DFT results

We ran r2SCAN+SOC on La2PtAl3 (R-3m) (under 0.5 GPa) and found that its theoretical band-gap energy is 0.00 eV. When Ta5Nb2 (R-3m) is calculated with PBEsol, the theoretical band-gap energy is 0.00 eV. We ran r2SCAN on ordered Mg0.4Cd0.6Se0.6Te0.4 (R3m) (under uniaxial strain of -3.6% in the [0001] direction) and found that its theoretical band-gap energy is 0.96 eV. Measurements on unstrained Co (P63/mmc) find a band gap of 0 eV (a metal, no gap). When hcp Co (P63/mmc) (under uniaxial strain of +2% in the [1-100] direction) is calculated with HSEsol, the theoretical band-gap energy is 0.00 eV. We ran LDA on SrCaPtCu (F-43m) (using the SrCaPtAu cell parameters) and found that its theoretical band-gap energy is 0.00 eV. When CaIn2Zn2 (Fmmm) is calculated with HSE06, the theoretical band-gap energy is 0.00 eV. We ran B1WC on KCuCl2 (R-3m) (+2% biaxial strain in the (0001) plane) and found that its theoretical band-gap energy is 4.79 eV. We ran r2SCAN+D3(BJ) on Hf2ZrSSe5 (Cm) (biaxially strained by +1% in the (001) plane) and found that its theoretical band-gap energy is 0.85 eV. We ran HSE06 on ordered Mg0.75Hg0.25Se (P-43m) (using the Mg3HgS4 cell parameters) and found that its theoretical band-gap energy is 2.75 eV. When NaRhTe2 (R-3m) is calculated with M06-HF, the theoretical band-gap energy is 4.98 eV. We ran HSE06+D3(BJ) on ordered WSe0.75S0.75Te0.5 (P1) and found that its theoretical band-gap energy is 1.08 eV. When C3IN (P21/m) is calculated with BEEF-vdW, the theoretical band-gap energy is 3.35 eV.